First-principles data

Q: What does GGA-PBEsol give for a sodium-on-chromium substitution in A15 Cr3Si (1 out of 24) (remark: doubtful)?
A: The total spin magnetic moment of the cell is 0.331 μB.

Q: What does DFT-LDA give for Zn3Se2Te (space group I-4m2, tetragonal)?
A: The conduction-band effective mass is 0.07 mₑ.

Q: What does WC give for a bismuth-on-magnesium substitution in geikielite (MgTiO3) (1 out of 8) (remark: doubtful: it includes the strain energy of another functional's geometry)?
A: The substitution energy is 6.0 eV.

Task: estimate the HSE result for a thallium-on-aluminum substitution in Ti4Al (space group C2/c, monoclinic) (1 out of 6) (remark: doubtful: it includes the strain energy of another functional's geometry).
Answer: substitution energy 1.1 eV

Q: What does GGA-PBEsol give for RuTlF6 (space group R-3m, rhombohedral)?
A: The conduction-band effective mass is 2.11 mₑ.

Q: What does PBEsol+D3(BJ) give for Ag4Cl2IBr (space group I-4, tetragonal) (remark: doubtful: it relaxed to a cell whose proportions differ from the given one's by over 8%)?
A: The E_f is -0.4 eV/atom.

Task: estimate the HSEsol result for the (11-20) surface of ScInS2 (space group P6_3/mmc, hexagonal) (7.3 Å slab).
Answer: calculated electronic band gap 2.0 eV

Task: estimate the PET-MAD-S 1.6 (machine-learned potential) result for Ti3Ga2N (space group P4_132, cubic).
Answer: volume per atom 13 Å^3/atom

Task: estimate the MS-B86bl result for an arsenic-on-oxygen substitution (site 2 of 2) in β-BeH2O2 (1 out of 16) (remark: doubtful: it includes the strain energy of another functional's geometry).
Answer: substitution energy 6.3 eV

Q: What does r²SCAN+SOC give for Sc substituting for Hf in HfCoSi (space group Pnma) (1 in 8)?
A: The density of states within about 0.4 eV of the Fermi energy is 0.635 states/eV per atom.

Q: What does HISS give for the (001) surface of AuBiO2 (space group P2_1/m, monoclinic) (11.8 Å slab) (remark: doubtful: it includes the strain energy of another functional's geometry)?
A: The E_surf is 0.1 J m⁻².

Q: What does r²SCAN give for the (110) surface of orthorhombic PtSi (4.5 Å slab)?
A: The E_surf is 1.5 J m⁻².

Task: estimate the PBEsol+DMFT result for ZrTiAs (space group I4/mmm, tetragonal).
Answer: largest local d moment surviving at long times in the paramagnet 0.217 μB, highest instantaneous on-site magnetic moment of the d electrons 1.644 μB and ratio of the quasiparticle effective mass to the band mass 1.201

Task: estimate the r²SCAN+SOC result for neutral nitrogen in an interstitial position in Pt2Pd5Al (space group Pbam, orthorhombic) (32 atoms per supercell, pure elements as reference) (remark: doubtful: it includes the strain energy of another functional's geometry).
Answer: ΔEf 1.9 eV

Q: What does r²SCAN give for an iron-on-ruthenium substitution in MgRuIn2 (space group Cmcm, orthorhombic) (1 out of 6)?
A: The density of states within about 0.4 eV of the Fermi energy is 0.446 states/eV per atom, the near-EF spin polarization is 3.89 %, the total spin magnetic moment of the cell is 3.032 μB and the maximum spin magnetic moment on a single atom is 3.021 μB.

Q: What does HSE give for Mn substituting for Ni in BiNiF6 (space group R-3) (1 in 4) (remark: doubtful: it includes the strain energy of another functional's geometry)?
A: The substitution energy is -3.3 eV.

Q: What does GGA-PBEsol give for MgYPd (space group Pnma, orthorhombic)?
A: The Debye temperature from elastic wave velocities is 255.8 K.

Task: estimate the r²SCAN result for the (11-20) surface of VSnO2 (space group R-3m, rhombohedral) (7.6 Å slab).
Answer: E_surf 0.9 J m⁻²

Q: What does SCAN+rVV10 give for a neutral molybdenum vacancy (site 3 of 4) in MoO3 (space group P1, triclinic) (32-atom supercell, Mo-rich conditions) (remark: doubtful: it includes the strain energy of another functional's geometry)?
A: The ΔEf is 12.5 eV.

Q: What does GGA-PBEsol give for NaCuCd4In2S8 (space group Amm2)?
A: The volume per atom is 24 Å^3/atom.

Task: estimate the SevenNet-0 (machine-learned potential) result for a neutral calcium-on-strontium antisite defect in SrCaIr2Si2 (space group P4mm, tetragonal) (24 atoms per supercell, pure elements as reference).
Answer: ΔEf -0.2 eV

Task: estimate the HSE result for the (100) surface of SrCaCr2O8 (space group I-4m2) (3.7 Å film).
Answer: calculated electronic band gap 4.5 eV

Q: What does GGA-PBEsol give for Mn substituting for Ni in MgRh2NiN (space group P4/mmm) (1 in 6)?
A: The density of states within about 0.4 eV of the Fermi energy is 0.700 states/eV per atom, the near-EF spin polarization is 2.71 %, the total spin magnetic moment of the cell is 2.123 μB and the maximum spin magnetic moment on a single atom is 2.254 μB.

Q: What does PET-OMat-S (machine-learned potential) give for InSnSe3 (space group P-1, triclinic)?
A: The bulk modulus K is 21 GPa.

Task: estimate the r²SCAN+SOC result for Os7Ru2As6 (space group R3, rhombohedral) (remark: doubtful: it includes the strain energy of another functional's geometry).
Answer: E_mix (ref. Ru3As2 and Os3As2, both P-3m1) -0.380 meV atom⁻¹

Task: estimate the N12 result for Ca2Hf3O8 (space group C2/m).
Answer: calculated minimum direct band gap 4.404 eV

Task: estimate the DFT-LDA result for Hf2ZrTiSe8 (space group C2/m) (remark: doubtful: it includes the strain energy of another functional's geometry).
Answer: E_f -1.3 eV/atom

Task: estimate the HSE result for Zn substituting for Ag in AgCuCdGeSe4 (space group I-4) (1 in 4) (remark: doubtful: it includes the strain energy of another functional's geometry).
Answer: substitution energy 0.0 eV

Q: What does SevenNet-0 (machine-learned potential) give for a neutral silicon vacancy (site 6 of 6) in SiSn (space group Pmm2, orthorhombic) (24-atom supercell, Si-rich conditions) (remark: doubtful: it relaxed to a cell whose proportions differ from the given one's by over 8%)?
A: The ΔEf is 2.2 eV.

Q: What does r²SCAN give for Mg3IrAu2 (space group P4/mmm, tetragonal)?
A: The unit-cell parameter a is 3.135 Å, the unit-cell edge length c is 10.09 Å, the ρ is 11.04 g/cm³, the average nearest-neighbor distance is 2.756 Å and the shortest interatomic distance d_min is 2.674 Å.

Task: estimate the r²SCAN result for Ir substituting for Si in CrB-type ScSi (space group Cmcm) (1 in 14).
Answer: substitution energy 0.1 eV

Q: What does HSE give for Ti substituting for Sc (next to 12 Al, 3 La and 1 Sc) in LaSc3Al8 (space group Cm) (1 in 9)?
A: The density of states within about 0.4 eV of the Fermi energy is 0.436 states/eV per atom.